Computed values

At the rev-vdW-DF2//r2SCAN+rVV10 level, the reaction AsH3(g) → AsH2* + H* (dissociative adsorption; AsH2 goes to the Si atom and H to the Ge atom) at the two atoms of one dimer (bare Si and bare Ge) on otherwise H-covered Si(001)-2×1 (2.36 nm² cell) (remark: not checked against measurements) shows an E_ads of the unreacted molecule (negative = bound) of -0.77 eV and a ΔE_rxn from the separated reactants to the product of -1.96 eV.
At the ωB97M-V//r2SCAN+rVV10 level, the reaction GeH4(g) + H* → GeH3* + H2(g) (exchange with a surface group; the two bonds swap partners) at a surface Si atom on H-terminated Si(001)-(2×1) under −3.0% biaxial strain (periodic surface cell, 2.22 nm²) (remark: not checked against measurements) shows an E_ads of the unreacted molecule (negative = bound) of -0.23 eV, a net reaction energy including product desorption, from separated reactants to separated products of -0.25 eV, a product-complex energy relative to the separated reactants (products adsorbed, not yet desorbed) of -0.31 eV and an E_des of the gaseous product of 0.06 eV.
According to rev-vdW-DF2//r2SCAN+rVV10, the reaction PH3(g) → PH2* + H* (dissociative adsorption) at the two atoms of one dimer (bare Si and bare Si) on clean Si(001)-(2×1) with one Ga atom in the nearest equivalent top-layer site not bonded to the reaction site (periodic surface cell, 2.36 nm²) (remark: not checked against measurements; the adsorbed state is at another site) has an E_ads of the unreacted molecule (negative = bound) of -1.14 eV.
At the rev-vdW-DF2//r2SCAN+rVV10 level, the reaction N-H* + SiMe3(NMe2) → N-SiMe3* + HNMe2 (first ligand exchange) on β-Si3N4 (10-10) surface with NH2 and NH densities of 4.5 and 4.5 nm⁻², respectively (periodic surface cell, 1.32 nm²) (remark: not checked against measurements) shows an E_ads of the unreacted molecule (negative = bound) of -0.65 eV, a net reaction energy including product desorption, from separated reactants to separated products of 0.01 eV, a reaction energy from separated reactants to separated products, best site found of -0.12 eV, a product-complex energy relative to the separated reactants (products adsorbed, not yet desorbed) of -0.42 eV and an E_des of the gaseous product of 0.42 eV.
According to RPBE//r2SCAN+rVV10, the reaction O-H* + InMe2(dmp) → O-InMe(dmp)* + CH4 (first ligand exchange; dmp = 3-dimethylaminopropyl) on β-phase Ga2O3(010) surface after hydroxylation, with areal densities of 5.8 nm⁻² for terminal OH and 5.8 nm⁻² for bridging OH (periodic surface cell, 1.37 nm²) (remark: not checked against measurements) has an E_ads of the unreacted molecule (negative = bound) of 0.57 eV and a reaction energy from separated reactants to separated products, best site found of -0.79 eV.
At the HSE06-D3(BJ)//r2SCAN+rVV10 level, the etch step (*O)2SiF2 + H2(g) → (*O)SiHF2 + *OH (H2 breaking the Si-O back bond) on low-quartz SiO2 (0001) surface covered with geminal silanols at 9.7 OH groups per nm² (supercell cross-section 1.44 nm²) (remark: not checked against measurements) shows an adsorption energy ΔE_ads of the unreacted species (more negative = more strongly bound) of -0.09 eV, a reaction energy ΔE_r (product relative to isolated reactants) of 0.97 eV and a reaction energy ΔE at the best site identified (product minus isolated reactants) of 0.82 eV.
At the rev-vdW-DF2//r2SCAN+rVV10 level, the reaction Si2H6(g) + H* → SiH3* + SiH4(g) (exchange with a surface group; the molecule's Si atom gives one of its own H atoms to the leaving group, and takes the surface's) at a surface Si atom on H-covered Si0.75Ge0.25(001) 2×1 surface, epitaxially strained by −1.0% to match Si (periodic surface cell, 2.36 nm²) (remark: not checked against measurements; one random arrangement of the alloy) shows an E_ads of the unreacted molecule (negative = bound) of -0.35 eV, a net reaction energy including product desorption, from separated reactants to separated products of -0.32 eV, a product-complex energy relative to the separated reactants (products adsorbed, not yet desorbed) of -0.47 eV and an E_des of the gaseous product of 0.15 eV.
According to RPBE//r2SCAN+rVV10, the etch step *HfBr3 + HBr(g) → *HfBr3-Br + H (on 1 O) (HBr splitting its H-Br bond; once the site has reacted with 3 HBr) on bare a-HfO2 (1.19 nm^2 surface supercell) (remark: not checked against measurements; one patch of a glass that a learned potential made) has an adsorption energy E_ads prior to reaction, with negative values for exothermic adsorption of 0.12 eV.
At the rev-vdW-DF2//r2SCAN+rVV10 level, the reaction SiMe3(NMe2) → SiMe3* + NMe2* (dissociative adsorption) on unpassivated Nb(110) surface (periodic surface cell, 1.23 nm²) (remark: not checked against measurements; its electronic state is in doubt) shows an E_ads of the unreacted molecule (negative = bound) of -0.93 eV.
At the HSE06-D3(BJ)//r2SCAN+rVV10 level, the reaction SiH2Cl2(g) → SiHCl2* + H* (dissociative adsorption) at the two atoms of one dimer (bare Si and bare Si) on clean Si(001)-2×1, with one As atom in the nearest like top site that isn't bonded to the site (2.36 nm² cell) (remark: not checked against measurements) shows an E_ads of the unreacted molecule (negative = bound) of -0.52 eV and a ΔE_rxn from the separated reactants to the product of -2.57 eV.
At the rev-vdW-DF2//r2SCAN+rVV10 level, the ligand transfer F* + In(CH3)3 → CH3* + InF(CH3)2, which hands CH3 to a top Zn atom (originally bonded to 4 F and 1 O) on fluorinated wz-ZnO(10-10), 11.9 F nm⁻² (1.34 nm^2 surface supercell) (remark: not checked against measurements; the surface is metastable, as it has a lower form) shows an adsorption energy E_ads prior to reaction, with negative values for exothermic adsorption of -0.75 eV, a reaction energy ΔE = E(separated products) − E(separated reactants) of 0.17 eV, a final-state energy before desorption, relative to the separated reactants of -1.20 eV, a desorption energy (E_des) of the gas-phase product of 1.37 eV and a ΔE (separated reactants → separated products, most stable surface structure found) of -0.06 eV.
According to r2SCAN+rVV10, the etch step HCl(g) → Cl (on 3 Mo) + H (on 1 O) (HCl splitting its H-Cl bond, starting over Mo and O) on Mo(110), with half a layer of O in threefold hollows (2×1) (1.12 nm² cell) (remark: not checked against measurements) has an adsorption energy E_ads prior to reaction, with negative values for exothermic adsorption of -0.42 eV and a ΔE from the separated reactants to the product of -1.54 eV.
At the r2SCAN+rVV10 level, the reaction GaCl3(g) + H* → GaCl2* + HCl(g) (exchange with a surface group; the molecule's Cl atom bonds to the surface group's H atom, and the rest of the molecule stays on the surface) at a surface N adatom on H-covered GaN(0001)-2×2 with N adatoms (1.05 nm² cell) (remark: not checked against measurements) shows an E_ads of the unreacted molecule (negative = bound) of -3.34 eV, a net reaction energy including product desorption, from separated reactants to separated products of 0.44 eV, a product-complex energy relative to the separated reactants (products adsorbed, not yet desorbed) of -0.04 eV and an E_des of the gaseous product of 0.48 eV.
According to RPBE//r2SCAN+rVV10, the reaction Hf(NMe2)4 → Hf(NMe2)3* + NMe2* (dissociative adsorption) on bare bixbyite In2O3(111) (periodic surface cell, 1.78 nm²) (remark: not checked against measurements) has an E_ads of the unreacted molecule (negative = bound) of 0.12 eV.
According to HSE06-D3(BJ)//r2SCAN+rVV10 with a ωB97M-V cluster correction, the reaction SiH4(g) → SiH3* + H* (dissociative adsorption) at two bonded surface atoms (bare Ge and bare Ge) on otherwise H-terminated Ge(110) (periodic surface cell, 1.36 nm²) (remark: not checked against measurements) has an E_ads of the unreacted molecule (negative = bound) of -0.38 eV and a ΔE_rxn from the separated reactants to the product of -1.70 eV.
According to rev-vdW-DF2//r2SCAN+rVV10, the reaction Ga(CH3)3(g) → Ga(CH3)2* + CH3* (dissociative adsorption) at the two atoms of one dimer (bare As and bare As) on clean GaAs(001)-β2(2×4) (top dimer, 2.55 nm² surface cell) (remark: not checked against measurements) has an E_ads of the unreacted molecule (negative = bound) of -0.51 eV and a ΔE_rxn from the separated reactants to the product of -1.00 eV.
According to RPBE//r2SCAN+rVV10, the ligand transfer F* + SiCl4 → Cl* + SiFCl3, which hands Cl to a top Al atom (originally bonded to 4 F and 2 O) on AlOF in amorphous form (1.39 nm^2 surface supercell) (remark: not checked against measurements; one site of one small amorphous model; the starting site has a lower form) has an adsorption energy E_ads prior to reaction, with negative values for exothermic adsorption of 0.33 eV, a reaction energy ΔE = E(separated products) − E(separated reactants) of -0.03 eV, a final-state energy before desorption, relative to the separated reactants of 0.18 eV and a desorption energy (E_des) of the gas-phase product of -0.21 eV.
At the HSE06-D3(BJ)//r2SCAN+rVV10 level, the reaction (O)2Zr(C5H5)(NMe2)* + H2O → (O)2Zr(C5H5)(OH)* + HNMe2 (co-reactant's ligand exchange; following O-H* + ZrCp(NMe2)3 → O-Zr(C5H5)(NMe2)2* + HNMe2 and then O-H* + O-Zr(C5H5)(NMe2)2* → (O)2Zr(C5H5)(NMe2)* + HNMe2; the grafted Zr is bonded to three O of the surface) on hydroxylated monoclinic ZrO2(-111), with 4.5 bridging OH per nm² (1.33 nm² cell) (remark: not checked against measurements) shows an E_ads of the unreacted molecule (negative = bound) of -1.16 eV, a net reaction energy including product desorption, from separated reactants to separated products of -0.35 eV, a reaction energy from separated reactants to separated products, best site found of -0.57 eV, a product-complex energy relative to the separated reactants (products adsorbed, not yet desorbed) of -1.73 eV and an E_des of the gaseous product of 1.37 eV.
At the ωB97M-V//r2SCAN+rVV10 level, the reaction Al(CH3)3(g) + H* → Al(CH3)2* + CH4(g) (exchange with a surface group; the molecule's C atom bonds to the surface group's H atom, and the rest of the molecule stays on the surface) at a surface N atom on H-passivated AlN(000-1) (0.75 ML H coverage, 1.00 nm² surface cell) (remark: not checked against measurements) shows an E_ads of the unreacted molecule (negative = bound) of -2.30 eV, a net reaction energy including product desorption, from separated reactants to separated products of -1.70 eV, a product-complex energy relative to the separated reactants (products adsorbed, not yet desorbed) of -1.90 eV and an E_des of the gaseous product of 0.21 eV.
At the r2SCAN+rVV10 level, the etch step (*NH)2(*O)SiF + HF(g) → (*NH)2SiF2 + *OH (HF breaking the Si-O back bond) on amorphous Si2N2O surface with 1.7 NH2/nm², 3.4 OH/nm² and 3.4 NH/nm² (at the Si initially coordinated to one F (1.59 Å), one O (1.64 Å) and two N (1.69, 1.71 Å), cleavage of its 1.64 Å bond, 1.18 nm² surface cell) (remark: not checked against measurements; one patch of a glass that a learned potential made; one site of one small amorphous model; the surface is metastable, as it has a lower form) shows an adsorption energy ΔE_ads of the unreacted species (more negative = more strongly bound) of -0.48 eV and a reaction energy ΔE at the best site identified (product minus isolated reactants) of -0.85 eV.
At the HSE06-D3(BJ)//r2SCAN+rVV10 with a ωB97M-V cluster correction level, the etch step (*C)3CH + H2O(g) → (*C)3C(OH) + H2(g) (H2O replacing H) on diamond(111), with one H on each top C atom (0.88 nm^2 surface supercell) (remark: not checked against measurements) shows an adsorption energy E_ads prior to reaction, with negative values for exothermic adsorption of -0.10 eV, a reaction energy ΔE = E(separated products) − E(separated reactants) of 0.91 eV, a final-state energy before desorption, relative to the separated reactants of 0.85 eV and a desorption energy (E_des) of the gas-phase product of 0.06 eV.
According to RPBE//r2SCAN+rVV10, the etch step *Al + *OH + HF(g) → *Al-F + H2O(g) (HF turning OH into H2O; once the site has reacted with 1 HF) on clean (0001) facet of α-Al2O3 (1.37 nm^2 surface supercell) (remark: not checked against measurements) has an adsorption energy E_ads prior to reaction, with negative values for exothermic adsorption of -0.38 eV and an overall reaction energy at the most favorable site found, separated reactants to separated products of -0.34 eV.
According to RPBE//r2SCAN+rVV10, the ligand transfer F* + Si(CH3)3(NMe2) → NMe2* + SiF(CH3)3, which hands NMe2 to a top Zr atom (originally bonded to 6 F) on (100) face of β-ZrF4 (1.54 nm^2 surface supercell) (remark: not checked against measurements) has an adsorption energy E_ads prior to reaction, with negative values for exothermic adsorption of 0.31 eV, a reaction energy ΔE = E(separated products) − E(separated reactants) of -0.03 eV, a final-state energy before desorption, relative to the separated reactants of 0.61 eV and a desorption energy (E_des) of the gas-phase product of -0.64 eV.
At the RPBE//r2SCAN+rVV10 level, the reaction SiCl4(g) → SiCl3* + Cl* (dissociative adsorption; SiCl3 goes to the Si atom and Cl to the C atom) at an atom of a step's edge and a top atom bonded to it (bare C and bare Si) on bilayer-stepped 4H-SiC(0001), otherwise H-saturated (periodic surface cell, 2.62 nm²) (remark: not checked against measurements) shows an E_ads of the unreacted molecule (negative = bound) of 0.26 eV and a ΔE_rxn from the separated reactants to the product of 0.21 eV.